We ran DFT (r2SCAN) on an O atom (bonded to 1 In, 1 Ga and 1 Zn at 1.83 to 2.08 Å) in amorphous InGaZnO4 (cooled at 3 K/ps) (defect-free, quenched sample 7) (remark: such values missed their lab check; a learned potential made the glass) and found that its C_Q (e²qQ/h) of ¹⁷O is 5.78 MHz and its electric-field-gradient (EFG) asymmetry η is 0.31.